First-principles data

crystal, space group, case, functional, remark, result
W2SeTe3, P21/m, -, vdW-DF2, -, CBM effective mass 0.59 m0
MoFeIr6, "P4/mmm, #123", "neutral Mo monovacancy, 32-atom supercell, elemental reference states", DFT-r2SCAN, not the ground state, defect formation energy 3.3 eV
TaW2Mo3C3, "Cm, #8", "neutral C monovacancy (next to 2 Mo, 2 Ta and 2 W), supercell of 27 atoms", DFT-PBEsol, -, DOS near E_F (about ±0.4 eV) 0.470 states/eV per atom
BeCN2, I-4m2, -, DFT-r2SCAN, -, V/N 9 Å3/atom
(11-20)-oriented Hf2TaC2N surface, "P3m1, #156", 9.6 Å thick layer, r²SCAN+SOC, doubtful: it includes the strain energy of another functional's geometry, specific surface energy 3.3 J m⁻²
CeSnBi2, C2/m, -, DFT-r2SCAN, -, DOS near E_F (about ±0.4 eV) 1.799 states/eV per atom
BaMg2AgGe, "I4mm, #107", -, DFT-r2SCAN, -, length of lattice vector a 4.578 Å; unit-cell edge length c 12.17 Å
ZrCu2In, Fm-3m, "(110) surface, 9.0 Å film", DFT-PBEsol, -, DOS near E_F (about ±0.2 eV) 0.503 states/eV per atom
CaHfGeO5, C2/c, -, DFT-HSE06, -, computed maximum bandgap in the neighbourhood of the Fermi energy 5.627 eV; computed HOMO-LUMO energy gap ΔE_HL 5.627 eV
(010)-oriented TiAg2Cu3Al4 surface, "Cm, #8", 4.1 Å thick layer, optPBE-vdW, -, WF 4.5 eV
TiPdP, Pnma, "(001) surface, 3.6 Å film", DFT-HSE06, -, computed VBM–CBM gap 0.0 eV
(001)-oriented TaW3Si8 surface, "C2/m, #12", 11.9 Å thick layer, DFT-PBEsol, -, DOS near E_F (about ±0.2 eV) 0.456 states/eV per atom
(101)-oriented Nb2MoGa2 surface, "P4/mbm, #127", 10.9 Å thick layer, r²SCAN+SOC, -, DOS near E_F (about ±0.2 eV) 0.545 states/eV per atom
K2PbSeTe, "P21/m, #11", "neutral Te-on-Se antisite, 40-atom supercell, elemental reference states", DFT-HSE06, doubtful: it includes the strain energy of another functional's geometry, defect formation energy 0.4 eV
NaIrS2, "P-3m1, #164", "neutral Li interstitial defect, supercell of 36 atoms", DFT-r2SCAN, -, maximum host-atom displacement 0.172 Å
(11-20)-oriented Al2BP2As surface, "P3m1, #156", 5.5 Å thick layer, TM, -, WF 5.1 eV
Rb3TeF, "Pm-3m, #221", -, DFT-HSE06, -, G_VRH 12.06 GPa; Young's modulus (Voigt–Reuss–Hill average) 29.89 GPa; C11 38.29 GPa; C12 9.49 GPa; C44 10.71 GPa; Poisson's ratio (Voigt–Reuss–Hill average) 0.239
HfZr4MoN6, "Pm, #6", "neutral N monovacancy (next to 1 Hf and 5 Zr), supercell of 24 atoms", HSE12s, -, DOS near E_F (about ±0.4 eV) 0.328 states/eV per atom
(11-20)-oriented Ru5Pt surface, "P-6m2, #187", 5.4 Å thick layer, DFT-r2SCAN, -, WF 4.6 eV
Nb4GeC2Sb, "P-6m2, #187", "Ga at the Ge position, substitution level 1/4", DFT-r2SCAN, -, substitution energy 0.2 eV
PdAgTl2Cl6, "I4/m, #87", -, TASK, -, DOS near E_F (about ±0.4 eV) 0.234 states/eV per atom
barium silicide, "C2/m, #12", "Ga at the Si position (site 2 of 2), substitution level 1/16", HISS, "doubtful: the average over energy may be far from the value at the Fermi level itself, and can even change the other way", DOS near E_F (about ±0.4 eV) 0.262 states/eV per atom
V2PdAuS4, "P-3m1, #164", -, DFT (LDA), -, DOS near E_F (about ±0.4 eV) 0.439 states/eV per atom
ZrV2SnSe8, C2, "sheet, 1 layer", rVV10, -, E_form -0.5 eV per atom
YCuP, "P-6m2, #187", -, DFT-r2SCAN, -, computed VBM–CBM gap 0.0 eV
Mn3Sn2, -, "(10-11)-oriented film, approx. thickness 9 Å, Si instead of the outermost Sn", DFT-HSE06, doubtful: the result may owe much to the strain of another method's geometry, WF 4.4 eV
RbNa5As2, "P3m1, #156", -, PET-OMAD-S+D3(BJ) (machine-learned potential), -, V/N 26 Å3/atom
InGa5P6, "Pmm2, #25", "Si at the Ga position (site 3 of 3), substitution level 1/10", DFT (LDA), -, computed maximum bandgap in the neighbourhood of the Fermi energy 1.000 eV; computed HOMO-LUMO energy gap ΔE_HL 0.000 eV
Rb2TiBr4I2, C2/m, "(010) surface, 7.5 Å film", DFT-HSE06, -, EA 4.3 eV
IrAsTe, "Pmn21, #31", "neutral Ir-on-Te antisite, 24-atom supercell, elemental reference states", vdW-DF-cx, doubtful: it includes the strain energy of another functional's geometry, defect formation energy 3.1 eV
Sc3Pd2Ni, "P-3m1, #164", -, SG4, -, DOS near E_F (about ±0.4 eV) 0.724 states/eV per atom
Ti6ZnGa, "P4/mmm, #123", -, DFT-PBEsol, -, DOS near E_F (about ±0.4 eV) 1.101 states/eV per atom